First-principles data

LuRu3C (Pm-3m), -1.2% biaxial strain in the (110) plane / r2SCAN+SOC / D(E) averaged from about 0.2 eV below to about 0.2 eV above E_F 0.582 states/eV per atom
PbVCSn (P3m1), at 12 GPa / TPSS / D(E) averaged from about 0.2 eV below to about 0.2 eV above E_F 0.707 states/eV per atom
TaTiSi2 (R-3m), -1% biaxial strain in the (0001) plane / DFT-PBE / D(E) averaged from about 0.2 eV below to about 0.2 eV above E_F 0.588 states/eV per atom / mean Fermi velocity ⟨v_F⟩ 4.113 10⁵ m/s
NiSbSe4 (P2/m) / RPBE / D(E) averaged from about 0.2 eV below to about 0.2 eV above E_F 0.482 states/eV per atom
Ni3Pd3Sn2 (Pm) / WC / D(E) averaged from about 0.2 eV below to about 0.2 eV above E_F 0.533 states/eV per atom
Cu3GaN (Pm-3m), at 10 GPa / DFT-PBE / D(E) averaged from about 0.2 eV below to about 0.2 eV above E_F 0.369 states/eV per atom
B1-molybdenum mononitride (Fm-3m) / DFT-PBE / D(E) averaged from about 0.2 eV below to about 0.2 eV above E_F 0.806 states/eV per atom / mean Fermi velocity ⟨v_F⟩ 6.313 10⁵ m/s
hcp Ta (P63/mmc) / revTPSS / D(E) averaged from about 0.2 eV below to about 0.2 eV above E_F 1.235 states/eV per atom / mean Fermi velocity ⟨v_F⟩ 5.108 10⁵ m/s
CoNiGe2 (Pmn21), +2% biaxial strain in the (001) plane / DFT (LDA) / D(E) averaged from about 0.2 eV below to about 0.2 eV above E_F 0.392 states/eV per atom / total energy per atom referenced to zero strain 8.664 meV atom⁻¹ / ⟨σ_∥⟩ (tension positive) 5.171 GPa
HfPtSe4 (C2/m), +3.6% biaxial strain in the (100) plane, other dimensions held / PBE+D3(BJ) (remark: doubtful) / D(E) averaged from about 0.2 eV below to about 0.2 eV above E_F 0.107 states/eV per atom
Ni3CoAl6 (P3m1) / DFT-r2SCAN / D(E) averaged from about 0.2 eV below to about 0.2 eV above E_F 0.368 states/eV per atom
LaTiO2S (P4/mmm) / revPBE / D(E) averaged from about 0.2 eV below to about 0.2 eV above E_F 0.414 states/eV per atom